DLPNO-CCSD(T)/CBS//B3LYP-D4 plus ωB97M-V/SMD solvation run on breaking of the silicon-silicon bond in Si(SiH3)2(OH)-SiH3 (a molecular model of silicon) by HF under aqueous conditions, 2 added explicit waters, c(etchant) = 1 mol/L, along the associative path (remark: this method missed its lab check) finished: activation free energy at 25 °C (largest rise from the reactants or any earlier minimum) = 121.1 kJ/mol, common logarithm of the transition-state theory (TST) rate per bond per second in 1 molar etchant at 25 °C = -8.4
PBE0-D3(BJ)/SMD//B3LYP-D4 run on the aqueous cleavage of the Si-N bond of Si(NH2)2(OH)-NH2 (a cluster model of silicon nitride) by HF2⁻, 3 further explicit waters, etchant at 1 mol/L, associative path (remark: this method missed its lab check; ωB97M-V's Si-N barriers are far below those from measured etch rates) finished: activation free energy at 25 °C (largest rise from the reactants or any earlier minimum) = 38.3 kJ/mol, common logarithm of the transition-state theory (TST) rate per bond per second in 1 molar etchant at 25 °C = 6.1
ωB97M-V/SMD//B3LYP-D4 run on wet-etch step in which HF in water breaks the Si-Ge bond of the SiGe cluster model SiH2(OH)-Ge(SiH3)3, 3 added explicit waters, c(etchant) = 1 mol/L, along the associative path (remark: this method missed its lab check; ωB97M-V's barriers for Ge and SiGe are far above those from measured etch rates) finished: activation free energy at 25 °C (largest rise from the reactants or any earlier minimum) = 53.2 kJ/mol, common logarithm of the transition-state theory (TST) rate per bond per second in 1 molar etchant at 25 °C = 3.5, log_10 of the per-bond second-order Eyring rate constant (M⁻¹ s⁻¹) at 25 °C in the dilute limit = 3.5
DLPNO-CCSD(T)/CBS//B3LYP-D4 plus ωB97M-V/SMD solvation run on aqueous cleavage of the Si-C bond of Si(OH)3-CH2Cl (a cluster model of a low-k film, as made or after a plasma) by water, alternative associative route rather than the lowest found, in neat water with 3 additional explicit waters (remark: this method missed its lab check) finished: activation free energy at 25 °C (largest rise from the reactants or any earlier minimum) = 182.3 kJ/mol
r2SCAN-D4/SMD//B3LYP-D4 run on HF-induced Si-Br cleavage in Si(SiH3)3-Br (halogen-etched Si cluster model, aqueous), 1 further explicit water, etchant at 1 mol/L, associative path (remark: this method missed its lab check; rough, as its top isn't a saddle) finished: activation free energy at 25 °C (largest rise from the reactants or any earlier minimum) = 87.6 kJ/mol, common logarithm of the transition-state theory (TST) rate per bond per second in 1 molar etchant at 25 °C = -2.5
ωB97M-V/C-PCM//B3LYP-D4 run on aqueous cleavage of the Zn-O bond of Zn(OH)(H2O)2-OSn(OH)3 (a cluster model of an oxide of In, Ga, Zn or Sn, such as IGZO or ITO) by H2O2 (keeping its O-O bond), 3 additional explicit water molecules, 1 M etchant, alternative to the lowest pathway found, incoming group binds to the metal first (remark: this method missed its lab check; rough, as a constrained structure stands in for a saddle; the metal has fewer neighbors than in many solids, so may react far more easily than its film; the metal may hold too few waters; ωB97M-V's barriers on metals are below measured ones; forms with a further bridge, which can be much lower, were left out) finished: activation free energy at 25 °C (largest rise from the reactants or any earlier minimum) = 39.7 kJ/mol
LC-ωPBE-D3(BJ)/SMD//B3LYP-D4 run on the aqueous cleavage of the Ge-Ge bond of GeH(GeH3)(OH)-GeH3 (a cluster model of germanium) by water, 3 further explicit waters, in pure water, an alternative to the lowest path found, direct path with no adduct (remark: this method missed its lab check; the vibrations don't confirm a saddle; ωB97M-V's barriers for Ge and SiGe are far above those from measured etch rates) finished: activation free energy at 25 °C (largest rise from the reactants or any earlier minimum) = 155.8 kJ/mol
r2SCAN-D4/SMD//B3LYP-D4 run on aqueous cleavage of the Si-H bond of SiH(SiH3)2-H (a cluster model of silicon) by HF with HCl, explicit solvation by 3 extra waters, 1 molar etchant in preassociated form, direct channel, not via an adduct (remark: this method missed its lab check) finished: activation free energy at 25 °C (largest rise from the reactants or any earlier minimum) = 86.2 kJ/mol, log10 of the pseudo-first-order Eyring rate constant per bond in s⁻¹ at 25 °C and 1 mol/L preassociated etchant = -2.3
LC-ωPBE-D3(BJ)/SMD//B3LYP-D4 run on B(OH)2-OSi(OH)3 + H2PO4⁻ reaction in water (B–O cleavage, borosilicate glass cluster model), 3 added explicit waters, c(etchant) = 1 mol/L, along the associative path (remark: this method missed its lab check) finished: activation free energy at 25 °C (largest rise from the reactants or any earlier minimum) = 37.5 kJ/mol, common logarithm of the transition-state theory (TST) rate per bond per second in 1 molar etchant at 25 °C = 6.2
PBE0-D3(BJ)/SMD//B3LYP-D4 run on the aqueous cleavage of the Ga-O bond of Ga(OH)2(H2O)-OSn(OH)3 (a cluster model of an oxide of In, Ga, Zn or Sn, such as IGZO or ITO) by F⁻, 3 further explicit waters, etchant at 1 mol/L, a path on which the metal first binds the new group (remark: this method missed its lab check; the metal has fewer neighbors than in many solids, so may react far more easily than its film; the metal may hold too few waters; ωB97M-V's barriers on metals are below measured ones; forms with a further bridge, which can be much lower, were left out) finished: activation free energy at 25 °C (largest rise from the reactants or any earlier minimum) = 21.1 kJ/mol, common logarithm of the transition-state theory (TST) rate per bond per second in 1 molar etchant at 25 °C = 9.1
ωB97M-V/SMD//B3LYP-D4 run on Si–Si scission of Si(SiH3)(OH)2-SiH3 (a cluster representing silicon) by HF in combination with HCl in aqueous medium, with 3 extra water molecules treated explicitly, 1 mol L⁻¹ preassembled etchant, via an associative pathway (remark: this method missed its lab check) finished: activation free energy at 25 °C (largest rise from the reactants or any earlier minimum) = 84.6 kJ/mol, log10 of the pseudo-first-order Eyring rate constant per bond in s⁻¹ at 25 °C and 1 mol/L preassociated etchant = -2.0
LC-ωPBE-D3(BJ)/SMD//B3LYP-D4 run on aqueous cleavage of the Zn-O bond of Zn(OH)(H2O)2-OIn(OH)2(H2O) (a cluster model of an oxide of In, Ga, Zn or Sn, such as IGZO or ITO) by F⁻, microsolvated by 3 extra waters, 1 mol/L etchant, metal binds the entering ligand first (remark: this method missed its lab check; the metal has fewer neighbors than in many solids, so may react far more easily than its film; the metal may hold too few waters; ωB97M-V's barriers on metals are below measured ones; forms with a further bridge, which can be much lower, were left out) finished: activation free energy at 25 °C (largest rise from the reactants or any earlier minimum) = 39.0 kJ/mol, common logarithm of the transition-state theory (TST) rate per bond per second in 1 molar etchant at 25 °C = 6.0
ωB97M-V/C-PCM//B3LYP-D4 run on breaking of the silicon-silicon bond in SiH(OH)2-SiH3 (a molecular model of silicon) by HF under aqueous conditions, 3 added explicit waters, c(etchant) = 1 mol/L, along the associative path (remark: this method missed its lab check) finished: activation free energy at 25 °C (largest rise from the reactants or any earlier minimum) = 75.6 kJ/mol, common logarithm of the transition-state theory (TST) rate per bond per second in 1 molar etchant at 25 °C = -0.5
PBE0-D3(BJ)/SMD//B3LYP-D4 run on Ge-H bond cleavage in GeH2(SiH3)-H (SiGe cluster model) by aqueous OH⁻, microsolvated by 3 additional H2O, c(etchant) = 1 mol/L, direct path without an adduct (remark: this method missed its lab check; ωB97M-V's barriers for Ge and SiGe are far above those from measured etch rates) finished: activation free energy at 25 °C (largest rise from the reactants or any earlier minimum) = 121.8 kJ/mol, common logarithm of the transition-state theory (TST) rate per bond per second in 1 molar etchant at 25 °C = -8.5
ωB97M-V/C-PCM//B3LYP-D4 run on wet-etch step in which HF in water breaks the Y-O bond of the Y2O3 cluster model Y(OH)2(H2O)-OY(OH)2(H2O), microsolvated by 3 extra waters, 1 mol/L etchant, metal binds the entering ligand first (remark: this method missed its lab check; the metal has fewer neighbors than in many solids, so may react far more easily than its film; the metal may hold too few waters; ωB97M-V's barriers on metals are below measured ones; forms with a further bridge, which can be much lower, were left out) finished: activation free energy at 25 °C (largest rise from the reactants or any earlier minimum) = 66.7 kJ/mol, common logarithm of the transition-state theory (TST) rate per bond per second in 1 molar etchant at 25 °C = 1.1
ωB97M-V/SMD//B3LYP-D4 run on the aqueous cleavage of the Si-O bond of Si(CH2SiH3)(OH)2-OSiH3 (a cluster model of a low-k film or a silane's monolayer) by acid hydrolysis with H3O⁺, 3 further explicit waters, etchant at 1 mol/L, an alternative to the lowest path found, direct path with no adduct (remark: this method missed its lab check; probably too high, as the hydronium must stay beside the bond) finished: activation free energy at 25 °C (largest rise from the reactants or any earlier minimum) = 98.5 kJ/mol